Simulation summary

A neutral magnesium vacancy in sellaite (magnesium difluoride) (F-rich limit, 24-atom supercell) was studied in SevenNet-0 (machine-learned potential), where its formation energy equals 1.77 eV.
the NbCoNiSi2(100) surface [I-4m2, #119] (7.1 Å thin film) was studied in GGA-PBEsol, where its mean distance to the nearest neighbour equals 2.285 Å, its distance between the film's outermost nuclei equals 5.794 Å and its shortest distance between two atoms equals 2.184 Å.
A neutral oxygen vacancy (site 3 of 3) in CrO3 (chromium(VI) oxide) [Ama2, #40] (O-rich limit, 32-atom supercell) was studied in LDA (remark: doubtful: it includes the strain energy of another functional's geometry), where its formation energy equals 2.22 eV.
Within Stillinger-Weber (force field), ordered Zn0.75Cd0.25S [P-43m, #215] is found to have a volume of 21.1 Å³ per atom.
Within LDA, Ga substituting for Al (site 2 of 3) in MoAl2 [Cmmm] (1 in 36) (remark: doubtful: it includes the strain energy of another functional's geometry) is found to have a substitution energy of 0.16 eV.
Within GGA-PBEsol, a neutral carbon vacancy (next to 1 Mo and 3 Si) in MoSiC2 [P63mc, #186] (32 atoms per supercell) is found to have a mean outward shift of the defect site's first shell of neighbours of -0.175 Å and a largest shift of a host atom of 0.425 Å.
Within GGA-PBE, Fe2PtNi [Pmmm] is found to have a magnetic moment of 1.63 μB per atom.
TiNbGe2Si2 [C2, #5] was studied in GGA-PBE, where its density of states within about 0.2 eV of the Fermi level equals 0.295 states/eV per atom.
A scandium-for-yttrium substitution in hexagonal Laves phase YOs2 (x_Sc = 8.33%) was studied in GGA-PBEsol, where its density of states within about 0.4 eV of the Fermi level equals 0.926 states/eV per atom.
Within r²SCAN, Ga3AsP2O12 [C2, #5] is found to have a highest zone-centre vibration of the computed cell of 1184 cm⁻¹ and an energy of mixing from GaPO4 and GaAsO4 in the P3121 structure of 1.066 meV/atom.
Within GGA-PBE, ordered Ge1.5Si1.5N4 [R3, #146] is found to have a calculated widest gap near the Fermi level of 2.962 eV and a calculated gap between filled and empty levels of 2.962 eV.
ordered Na0.75Li0.25H [Pm-3m, #221] was studied in GGA-PBEsol, where its electron effective mass equals 0.64 electron masses.
A zirconium-for-titanium substitution in ordered Hf1.5Ti0.5AlC [P3m1, #156] (substituted fraction x = 1/4) was studied in PET-MAD-S 1.6 (machine-learned potential), where its substitution energy equals -0.06 eV.
the zircon-type BTaO4(110) surface (8.8 Å thin film) was studied in GGA-PBE, where its electron affinity equals 4.71 eV.
Within r²SCAN, Sc2InGaO6 [R3] is found to have a volume of 11.5 Å³ per atom.
Within r²SCAN, WGe2 (tungsten digermanide) [I4/mmm, #139] is found to have a density of states within about 0.2 eV of the Fermi level of 0.210 states/eV per atom and a mean Fermi velocity of 4.678 10⁵ m/s.
A neutral tellurium-on-selenium antisite in a sheet of HfSeTe (+4.8% in-plane biaxial strain, 36-atom supercell, referenced to the pure elements) was studied in WC (remark: doubtful: it includes the strain energy of another functional's geometry), where its formation energy equals 0.74 eV.
Within r²SCAN, ordered NaAl0.5In0.5Si2O6 [C2, #5] (remark: doubtful: it includes the strain energy of another functional's geometry) is found to have an energy of mixing from NaInSi2O6 and NaAlSi2O6 in the C2/c structure of 10.70 meV/atom.
Within AM05, a neutral nitrogen vacancy (next to 3 Nb and 3 Ta) in ZrTa2Nb3N6 [Cm, #8] (36 atoms per supercell) is found to have a density of states within about 0.4 eV of the Fermi level of 0.315 states/eV per atom.
Within r²SCAN, the GaAl2Sb3(11-20) surface [P3m1, #156] (8.8 Å thin film) (remark: doubtful: it includes the strain energy of another functional's geometry) is found to have a surface energy of 0.61 J/m².
Within GGA-PBEsol, the NiCu5(110) surface [P4/mmm, #123] (5.3 Å thin film) (remark: doubtful) is found to have a density of states within about 0.2 eV of the Fermi level of 0.575 states/eV per atom.
Within PW91, the (010) surface of ZrTiSi2 [Pmn21] (13.5 Å film) (remark: doubtful: it includes the strain energy of another functional's geometry) is found to have a surface energy of 2.38 J/m².
the Sc2Ni2Sn(100) surface [P4/mbm, #127] (10.5 Å thin film) was studied in r²SCAN, where its density of states within about 0.2 eV of the Fermi level equals 0.496 states/eV per atom.
Within LAK, the rock salt lithium chloride(110) surface (8.9 Å thin film) is found to have an electron affinity of 1.38 eV.